We ran r²SCAN+rVV10 on the polar o-phase of HfO2 (Pca2₁) ((111)-oriented layer strained biaxially by -3%, whole-crystal polarization flip by way of the tetragonal polymorph) (remark: the tetragonal structure is distorted) and found that its volume per cation site (at the transition state) is 32.91 Å³ and its calculated band gap (at the transition state) is 5.20 eV.
When W incorporated on the Ga sublattice in hexagonal GaN (charge +3, atom: N with 1 W at 1.88 Å and 3 Ga at 2.08 Å, 1.9 Å from the defect) is calculated with r²SCAN ΔSCF (remark: such values missed their lab check), the initial-state part of the N 1s shift (relative to the perfect crystal) is 2.35 eV.
We ran vdW-DF2 on HNMe2 adsorbed on Co(0001), with a full layer of H in fcc hollows (coverage 1.19 per nm², reacted: C2H8N (with H from the surface, unbound)) (remark: not checked against measurements; other products may be lower) and found that its reactive adsorption energy from the gas (negative if exothermic) is -0.23 eV.
When MoCl3* → MoCl2* + Cl* on the Si-terminated (10-11) surface of hexagonal MoSi2 is calculated with r²SCAN+rVV10//rev-vdW-DF2 (remark: the same calculation in rev-vdW-DF2 missed its lab check; the surface itself rearranges; no saddle, as the path falls straight to the products), the energy of the proposed path's top above the adsorbed reactant is 0.30 eV.
We ran PW6B95-D3(BJ)//ωB97X-D3(BJ) on the post-reaction complex for the gas-phase ligand metathesis RuF5 + SiH2Cl2 → RuClF4 + SiH2ClF (2S + 1 = 4) (remark: not checked against measurements) and found that its enthalpy at 298 K relative to the separated reactants is -141.0 kJ/mol.
We ran PBE0-D3(BJ) on the gas-phase reaction SiH3(NSi2H6) + HF → SiH2F(NSi2H6) + H2 (NSi2H6: disilylamido) (remark: not checked against measurements; the barrier from the reactants' complex may be much higher) and found that its activation enthalpy at 298 K (one step, from separated reactants) is 99.6 kJ/mol and its activation entropy at 298 K and 1 bar (one step, from separated reactants) is -141 J/(mol K).
We ran one-shot HSE06 on r²SCAN+rVV10 orbitals and geometries on a slab model of the orthorhombic Pca21 Hf0.5Zr0.5O2 (101) surface (free-standing, 8 cation layers) (P_s along c, interleaved Hf and Zr atomic layers, each surface carrying 1 H2O and the positive one donating 1 H⁺ to the negative one, counts per 37 Å² cell) (remark: not checked against measurements) and found that its surface energy (mean of both faces, relative to the crystal and free H2O at 0 K) is 0.85 J/m2, its energy relative to the bulk monoclinic (P21/c) phase and free H2O at 0 K is 310.3 meV per cation, its energy of the crystal that it was cut from relative to the bulk monoclinic (P21/c) phase is 66.1 meV per cation and its energy change from the bare film (per cell, taking up H2O, negative if favorable) is -4.376 eV.
We ran r2SCAN meta-GGA on zirconium-doped wurtzite Al0.75Sc0.25N (6.25% of the cation sites) with 2.08% compensating cation vacancies ((0001) film, equibiaxial strain 0%, one SQS realization, cell contents Al32Sc12Zr3N48) (remark: not checked against measurements) and found that its lattice constant a is 3.279 Å and its lattice constant c is 4.949 Å.
We ran r2SCAN meta-GGA on the 12 O atoms (those within 4 Å of the defect) at an O vacancy holding one H (charge +1; as H on metal; the missing O was bonded to 1 Ga and 2 Zn; nearest metals Zn at 1.9 Å, Zn at 2.1 Å, Ga at 2.1 Å, Zn at 2.8 Å and In at 3.3 Å) in amorphous-phase InGaZnO4 (remark: not checked against measurements; a learned potential made the glass; includes a lasting rearrangement of the glass; without the cell's charged background, about 0.2 eV higher per unit of positive charge) and found that its mean initial-state O 1s binding-energy shift (relative to the same atoms without the defect) is -0.05 eV.
When the reaction Ru(EtCp)(NC4H4) → Ru(EtCp)* + NC4H4* (Ru(EtCp)(NC4H4) = (ethylcyclopentadienyl)(pyrrolyl)ruthenium) at a full inhibitor layer of aniline (bound by aniline → C6H6N* + ½ H2; 1.9 per nm²), less one molecule per cell, on clean ruthenium (0001) surface (at a gas pressure of 10 Pa, in a 1.57 nm² simulation cell) is calculated with transition-state theory on optB88-vdW//r²SCAN+rVV10 (remark: not checked against measurements; the product can fall back, so it assumes a further step that takes 1 s; with estimated vibrations), the log10 of the net rate per site in s⁻¹, ignoring competing reactions (150 °C) is -6.6, the log10 of the net rate per site in s⁻¹, ignoring competing reactions (250 °C) is -5.2 and the log10 of the net rate per site in s⁻¹, ignoring competing reactions (350 °C) is -4.2.
When a C atom (bonded to H, 2 C and Hf; C-C 1.41 to 1.42 Å, C-Hf 2.53 Å; one of 5 alike) of intact adsorbed HfCp2Me2 on bare Mo(110) (coverage 0.89 per nm²) is calculated with RPBE ΔSCF on r²SCAN+rVV10 geometries (remark: its lab check passed, but had no case like this; partly dissociated, with a bond stretched by over 18%; at best metastable, as a reacted form is lower), the core-level C 1s binding energy (from the Fermi level, calibrated to one measured line) is 284.93 eV.
When adsorbed cyclo[CH2CH2CH2CHCHCH] on the Al-terminated Al3Ti(110) surface is calculated with rev-vdW-DF2, the shortest bond from adsorbate C to surface Al is 2.21 Å and the longest C-C bond length within the adsorbate is 1.53 Å.
We ran LAK on r²SCAN geometries on a Zn atom (bonded to 4 O; 2.20 Å from the defect) at an O vacancy holding two H (charge +2; as one H on metal and a hydroxyl; the missing O was bonded to 2 In, 1 Ga and 1 Zn; nearest metals In at 2.1 Å, Zn at 2.2 Å, In at 2.2 Å, Ga at 2.4 Å and Ga at 3.7 Å) in amorphous In-Ga-Zn oxide (In:Ga:Zn = 10:1:1) (remark: such values missed their lab check; a learned potential made the glass) and found that its quadrupole coupling C_Q of ⁶⁷Zn is 33.1 MHz.
We ran TASK on r²SCAN geometries on crystalline silicon (Fd-3m) with 7.7×10²⁰ cm⁻³ of arsenic impurities occupying 1.56% of the lattice sites (regularly spaced neutral dopants, constrained to the pristine r2SCAN cell, no SO coupling) (remark: not checked against measurements) and found that its band velocity relative to the undoped band's (corrected for the array's band folding, at the Fermi surface) is 0.97, its spectral weight kept by the unfolded band (at the Fermi surface) is 78 %, its share of the band on As (at the Fermi surface) is 6.0 % and its share of the band on the replaced atom before doping (at the Fermi surface) is 1.6 %.
When the reaction Ge2H6 → GeH2(GeH3)* + H* (opening one of the surface's Si-Ge bonds) on Si0.5Ge0.5(100)-(2×1):H (1 H per dimer atom) (A = 1.22 nm² per cell) is calculated with rev-vdW-DF2//r²SCAN+rVV10 (remark: not checked against measurements; one random arrangement of the alloy), the reaction energy (from the separated reactants to the adsorbed products) is -0.50 eV.
We ran HISS + transition-state theory with a kT/h prefactor on a Ge dangling bond (backed by two Ge and one Si) near the interface of SiO2 on relaxed Si0.25Ge0.75(001) (0.5 Å into the Si0.25Ge0.75 from interface 2, total charge +1, reaction: Ge-H + H on an anion → bare Ge + H2) (remark: one path at one site in one model; the same calculation in HSE06 missed its lab check) and found that its log10 of the zero-point-corrected forward rate per second (at 125 °C) is 4.9, its log10 of the zero-point-corrected forward rate per second (at 400 °C) is 8.4, its log10 of the zero-point-corrected reverse rate per second (at 125 °C) is 7.1 and its log10 of the zero-point-corrected reverse rate per second (at 400 °C) is 9.7.